Simulation summary

We ran HSE06 on tetragonal Ba4AuZn (P4/mmm) and found that its E_form is -0.30 eV/atom.

When rhombohedral Mg2Co3As (R-3m) is calculated with r²SCAN, the E_form is -0.14 eV/atom.

When CsAcF4 (P4/mmm) is calculated with SevenNet-l3i5 (machine-learned potential), the E_form is -3.77 eV/atom.

We ran r²SCAN on tetragonal Lu2ZrIn (P4/mmm) and found that its E_form is -0.28 eV/atom.

When rhombohedral ScInN2 (R-3m) is calculated with GGA-PBEsol, the E_form is -0.95 eV/atom.

We ran GGA-PBEsol on monoclinic KNN (Pm) and found that its E_form is -2.57 eV/atom.

We ran AM05 on tetragonal BaWS4 (I41/a) (remark: doubtful: it includes the strain energy of another functional's geometry) and found that its E_form is -0.93 eV/atom.

When cubic Nb6AlSn (Pm-3) is calculated with LDA, the E_form is -0.20 eV/atom.

When orthorhombic Ba3TaN3 (Cmcm) is calculated with MACE-MPA-0 (machine-learned potential), the E_form is -0.77 eV/atom.

We ran TM on tetragonal TaTi3 (I4/mmm) and found that its E_form is 0.10 eV/atom.

We ran MACE-MPA-0 (machine-learned potential) on tetragonal Mg3Y2Mn (P4/mmm) and found that its E_form is 0.07 eV/atom.

We ran r2SCAN+rVV10 on monoclinic antimony(III) telluride (P21/m) and found that its E_form is -0.09 eV/atom. Experimentally, Sb2Te3 (rhombohedral, R-3m) has a formation enthalpy of -56.5 kJ/mol (298 K).

When WPt2Cu (P4/mmm) is calculated with HSE06, the E_form is -0.31 eV/atom.

When trigonal Pd2PtIn3 (P-3m1) is calculated with SevenNet-0 (machine-learned potential), the E_form is -0.49 eV/atom.

We ran PET-OMat-S (machine-learned potential) on hexagonal WMoVC3 (P-6) and found that its E_form is -0.21 eV/atom.

When trigonal NbW3VC5 (P3m1) is calculated with HSE06 (remark: doubtful: it includes the strain energy of another functional's geometry), the E_form is -0.18 eV/atom.